{"formula": "(100) ThPtGe2Si surface", "sg": "I4mm", "xc": "r2SCAN+rVV10", "work function φ [eV]": 4.14}
{"formula": "Rb2Pt3Tl5", "sg": "P6/mmm", "xc": "r2SCAN", "mass density [g/cm³]": 7.52, "cohesive energy per atom [eV/atom]": 3.10, "density of states at the Fermi level [per eV per atom]": 0.311}
{"formula": "CuZnTe2", "sg": "P3m1", "xc": "PBE", "mass density [g/cm³]": 5.60, "cohesive energy per atom [eV/atom]": 2.55, "density of states at the Fermi level [per eV per atom]": 0.57}
{"formula": "CuGeI3", "sg": "Pm", "xc": "r2SCAN+rVV10", "mass density [g/cm³]": 5.34, "cohesive energy per atom [eV/atom]": 2.73}
{"formula": "Nb impurity in Cu at 580 °C and −0.3 GPa", "xc": "VASP (PBE)", "remark": "positive pressure is hydrostatic tension", "solute–vacancy binding energy [eV]": 0.119, "solute relaxation volume [Å^3]": 9.27, "effective attempt frequency [THz]": 5.13, "log10 of the impurity diffusion coefficient in cm² s⁻¹": -12.07}
{"formula": "SrMnF6", "sg": "R-3m", "xc": "r2SCAN", "net spin moment [Bohr magnetons per atom]": 0.00}
{"formula": "Mg2(difluoroterephthalate)(terephthalate)(pyrazine)", "xc": "r2SCAN-D4", "BE of NF3 [kJ mol⁻¹]": 22.0, "mass density [g/cm³]": 0.716, "maximum cavity diameter [Å]": 8.98, "limiting pore aperture [Å]": 6.8}
{"formula": "portlandite (Ca(OH)2)", "xc": "r2SCAN+U, scaled to measurement", "r2SCAN+U-derived photon energy of Mn(II) emission [eV]": 1.72}
{"formula": "SmPtSi3", "sg": "I4mm", "xc": "r2SCAN", "remark": "4f moments left out", "net spin moment [Bohr magnetons per atom]": 0.00}
{"formula": "K3SbO4", "sg": "P2/c", "xc": "r2SCAN+rVV10", "mass density [g/cm³]": 3.96, "E_compound − E_competing phases [meV/atom]": 25, "cohesive energy per atom [eV/atom]": 3.88}
{"formula": "K3Ag3As2", "sg": "R-3m", "xc": "r2SCAN+rVV10", "ΔEf [eV/atom]": -0.42}
{"formula": "C in Al30Ga16B2N48 at −2% strain", "xc": "VASP (PBEsol, Makov-Payne)", "(+1/−1) charge transition level (CTL) depth [eV]": 0.178, "optical ionization energy E_opt [eV]": 1.80}